tetragonal IrCu$_{8}$ (I4/mmm) by r2SCAN → per-atom electron population of the occupied Ir(5d) states 8.4, occupied Ir 5d band centre relative to E$_{F}$ -2.51 eV, per-atom electron population of the occupied Cu(3d) states 9.8, occupied Cu 3d band centre relative to E$_{F}$ -2.83 eV
triclinic La$_{2}$Mo$_{2}$O$_{9}$ (P1) by r2SCAN → per-atom electron population of the occupied O(2p) states 4.7, O 2p-band center vs. VBM (occupied states) -2.14 eV
rhombohedral Fe$_{6}$Pd$_{12}$N (R$\bar{3}$m) by r2SCAN → per-atom electron population of the occupied Fe(3d) states 6.4, occupied Fe 3d band centre relative to E$_{F}$ -3.80 eV, per-atom electron population of the occupied Pd(4d) states 9.3, occupied Pd 4d band centre relative to E$_{F}$ -3.03 eV, per-atom electron population of the occupied N(2p) states 4.5, occupied N 2p band centre relative to E$_{F}$ -5.35 eV
monoclinic TlPuBr$_{4}$ (C2/m) by r2SCAN+rVV10 → per-atom electron population of the occupied Tl(6s) states 2.0, Tl 6s-band center vs. VBM (occupied states) -4.13 eV, per-atom electron population of the occupied Tl(6p) states 0.7, per-atom electron population of the occupied Pu(6d) states 1.8, per-atom electron population of the occupied Pu(5f) states 5.3, Pu 5f-band center vs. VBM (occupied states) -0.53 eV